DFT results

Within r2SCAN, SrZrZn4 in P6/mmm is found to have a field gradient Vzz (Sr) of -8.28 ×10²¹ V/m², a field gradient's asymmetry (Sr) of 0.00, a quadrupole coupling size (Sr) of 61.0 MHz, a highest NQR line (Sr) of 10.2 MHz, a field gradient Vzz (Zr) of 0.94 ×10²¹ V/m² and a field gradient's asymmetry (Zr) of 0.00.
MoRh₂Cu in I4/mmm was studied in r2SCAN, where its field gradient Vzz (Cu) equals -2.49 ×10²¹ V/m², its field gradient's asymmetry (Cu) equals 0.00, its quadrupole coupling size (Cu) equals 13.2 MHz and its highest NQR line (Cu) equals 6.62 MHz.
Within r2SCAN, LaMgPd₂Zn in I4̄m2 is found to have a bulk modulus of 85 GPa.
Within r2SCAN, NbMo₂Ge₆ in C222 is found to have an elastic constant (C11) of 303 GPa, an elastic constant (C12) of 66.3 GPa, an elastic constant (C13) of 100 GPa, an elastic constant (C22) of 314 GPa, an elastic constant (C23) of 95.9 GPa and an elastic constant (C33) of 387 GPa.
Cu₂HgSnTe₂S₂ in Fmm2 was studied in r2SCAN+rVV10, where its formation energy equals -0.23 eV per atom.
Y₂Nb₃Si₄ in P4₁2₁2 was studied in r2SCAN, where its bulk modulus equals 146 GPa.
Within r2SCAN, Sc6P3SeS2 in C2/m (remark: metallic, and in good metals electrons carry most of the heat) is found to have a bulk over shear modulus of 1.44, a longitudinal sound speed of 7.14 km/s, a transverse sound speed of 4.29 km/s, a mean sound speed of 4.75 km/s, a Debye temperature of 532 K and a minimum lattice thermal conductivity of 1.2 W/(m K).
Within r2SCAN+U, Ni₁₅Ti₄O₂₄ in P3̄m1 is found to have a gap slope with pressure of -15.7 meV/GPa, a calculated gap slope with log volume of 3.05 eV, a calculated least direct gap slope with log volume of 2.72 eV, a log moment slope with log volume of 0.05 and a hydrostatic bulk modulus of 194 GPa.